First-principles data

Formula & Symmetry & System & Functional & Remark & Result \\
\hline
N6 Ta5 & No. 193 & Ti dopant on a Ta site, lowest-energy inequivalent site & r2SCAN & not checked against measurements; the ideal crystal is unstable in this method & dissolution energy of Ti with elemental bulk Ti and Ta as reference states -1.90 eV \\
bilayer of GaSe-type GaInS2 (S-In-Ga-S from the bottom) on ZrS2 sliding from AbC AbbA to AbC BccB stacking & - & stacking written from the bottom layer up, anion sites capitalized, lattice mismatch fully accommodated by strain & r²SCAN+rVV10 & not checked against measurements & cell parameter a 3.693 Å; in-plane biaxial strain of the ZrS$_{2}$ layer 0.45 %; biaxial strain of the GaSe-type GaInS2 (S-In-Ga-S from the bottom) layer -0.44 %; magnitude of the electrostatic potential step across a lone GaSe-type GaInS2 layer on this lattice 0.424 V; change in the electrostatic potential step (top vacuum minus bottom vacuum) -17.2 mV; switchable 2D polarisation (half the magnitude of the change in vertical dipole per unit area) 0.076 pC/m \\
TiCp2(NH) adsorbed on N/Ti-terminated TiN(100) & - & - & rev-vdW-DF2 & - & maximum C-C bond length within the adsorbate 1.47 Å; Ti–N bond length in the adsorbate 1.84 Å \\
amorphous In-Zn oxide (In:Zn = 1:5) & - & O atom (bonded to 2 In and 2 Zn; 3.97 Å from the defect) at interstitial H (charge +1; as a hydroxyl; nearest metals Zn at 2.3 Å, Zn at 2.4 Å, Zn at 2.8 Å, Zn at 2.8 Å and Zn at 2.8 Å) & LAK on r²SCAN geometries & such values missed their lab check; a learned potential made the glass & nuclear quadrupole coupling constant C_Q of ¹⁷O -2.23 MHz \\
zincblende BAs & - & vanadium dopant on a B site, total spin moment of 2 μB in the 0 charge state and 3 μB in the -1 charge state, with a metastable structure in the -1 charge state & DD-r²SCAN & such barriers missed their lab check, and real ones can be far lower & Marcus-theory energy barrier to electron capture, initial charge 0 0.00 eV; Marcus-theory energy barrier to hole capture, initial charge -1 2.30 eV \\
t-phase ZrO$_{2}$ (space group P42/nmc) with 6.25 cation% Sc and 3.12 cation% W & - & σ = 0, single SQS configuration, Zr$_{29}$Sc$_{2}$WO$_{64}$ & PBEsol & not checked against measurements & shortest lattice parameter of the pseudocubic cell 5.067 Å; intermediate pseudo-cubic cell parameter 5.067 Å; longest pseudocubic axis 5.170 Å \\
the reaction AlHI* → AlH* + I* on Al-terminated Ni2Al3(10-11) & - & - & rev-vdW-DF2 & this method puts whole depositions too far uphill & ΔE$_{r}$ (each adsorbed species calculated separately) -0.48 eV \\
diffusion of the substitutional Ru–V_Rh complex along the [1$\bar{1}$0]-axis Σ3 (111) symmetric tilt grain boundary of RhAl (CsCl type) & - & - & PBEsol & not checked against measurements & energy of the defect at the boundary minus that of the same defect in bulk RhAl -0.07 eV \\
4H-SiC(11$\bar{2}$0), clean before adsorbing 22.4 H nm⁻² & - & removal of one surface atom as CH4(g), 1.07 nm² supercell & r²SCAN+rVV10 & not checked against measurements; a rebuilt layer, which a real surface needn't reach; an upper bound & removal energy at the easiest site found, with any ligands taken from the surface 3.19 eV \\
alpha-Al$_{2}$O$_{3}$ & No. 167 & Pb dopant on an Al site, total spin moment of 1 μB in the 0 charge state and 0 μB in the -1 charge state & DD-r²SCAN & such values missed their lab check & PL band width W(0 K) for electron capture by the 0 state 0.69 eV; spectral width of the emission at T = 0 K (h⁺ capture, initial q = -1) 0.65 eV \\
[Pt(C$_{10}$H$_{12}$N$_{2}$O$_{8}$)]²⁻(aq) & - & square planar, singlet, ligand bound by 2 amine N and 2 carboxyl O; ligand, in any protonation state: ethylenediaminetetraacetate & ωB97M-V/SMD//B3LYP-D4 with no outer waters & - & Wiberg bond order of the Pt–N(amine) bond 0.45; lowest platinum–carboxyl oxygen Wiberg bond order 0.34; highest Wiberg bond index for coordination of the ligand's carboxyl oxygen to platinum 0.35 \\
the reaction Ir(MeCp)(cod)* → Ir(cyclo[CCH2CH2CHCHCH2CH2CH])(MeCp)* + H* on Ir(111) precovered with 3.7 N per nm² & - & 1.61 nm² cell, cod: 1,5-cyclooctadiene & rev-vdW-DF2 & - & carbon-hydrogen distance in the activated complex (bond being broken) 1.73 Å; absolute value of the transition-state imaginary frequency, frozen slab 722 1/cm; net Bader charge of the adsorbate at the transition state 0.33 e; ZPE correction to the forward barrier -0.23 eV \\
amorphous In-Ga-Zn-O (In:Ga:Zn = 1:4:1) & - & O atom (bonded to 1 In, 1 Ga and 1 Zn; 2.78 Å from the defect) at an O vacancy holding one H (charge -1; as H on metal; the missing O was bonded to 1 In and 2 Ga; nearest metals In at 1.8 Å, Ga at 1.8 Å, Ga at 2.4 Å, Ga at 3.2 Å and Ga at 3.3 Å) & LAK on r²SCAN geometries & such values missed their lab check; a learned potential made the glass; metals trap two of the electrons, and in HSE06 such forms are almost never as stable as charge +1 & nuclear quadrupole coupling constant C_Q of ¹⁷O 5.49 MHz \\
anatase TiO2 & I41/amd & Co on Ti's site, net spin 1 μB at charge 0 and 2 μB at charge -1, in a metastable form at charge -1 & HSE06 & the same atoms are lower as another defect; a lower electronic state was found; such values missed their lab check & PL band width W(0 K) for electron capture by the 0 state 0.58 eV \\
the reaction Ru(Me-amd)2(CO)2* → Ru(Me-amd)(CO)2* + Me-amd* on Ru(0001) precovered with 5.0 CH3 per nm² & - & 1.59 nm² cell, Me-amd: N,N'-dimethylacetamidinate & harmonic transition-state theory on RPBE//rev-vdW-DF2 & any barrier to entering the layer is left out; DFT didn't follow the whole path; may be too fast, as any rise to the separated fragments isn't counted & log10 of the reactive sticking probability at 300 °C, assuming no blocking by the layer -30.6 \\
a regular O atom near the interface of HfO2 on Si(001) & - & 0.3 Å into the amorphous HfO2 from interface 1, the upper (001) face of Si against HfO2, total charge +1, reaction: H in a bond of the channel → H on the interface's O & HSE06 & one path at one site in one model; more than one step, with one saddle converged; not checked against measurements & ΔE‡ (forward) 1.83 eV; E$_{TS}$ − E$_{FS}$ 1.24 eV \\